DFT results

| compound | system | method | shortest bond length Si-C [Å] | longest bond length Si-C [Å] | bond length Si-N (to the adsorbate) [Å] |
|---|---|---|---|---|---|
| unterminated 4H-SiC(11-20) surface | surface Si atom (bonded to 3 C, and to N of the adsorbate; 0.1 Å below the adsorbate-free surface's top heavy atom) beside intact adsorbed aniline, adsorbed at an areal density of 0.93/nm² | r2SCAN+rVV10 | 1.77 | 1.89 | 1.98 |